## gas-phase dissociation Mg(OH)(Me-amd) → Mg(Me-amd) + OH, Me-amd: N,N'-dimethylacetamidinato
ωB97M-V//ωB97X-D3(BJ) results
remark: not checked against measurements
bond dissociation energy at 0 K: 4.97 eV

## gas-phase dissociation Se(NH2)(OtBu) → Se(OtBu) + NH2
CCSD(T)//ωB97X-D3(BJ) results
remark: not checked against measurements
bond dissociation energy at 0 K: 2.56 eV

## TaClBr4 → TaClBr3 + Br (gas phase)
CCSD(T)//ωB97X-D3(BJ) results
remark: not checked against measurements
bond dissociation energy at 0 K: 2.83 eV

## the gas-phase dissociation PCl2(NHtBu) → PCl2 + NHtBu
CCSD(T)//ωB97X-D3(BJ) results
remark: not checked against measurements
bond dissociation energy at 0 K: 3.33 eV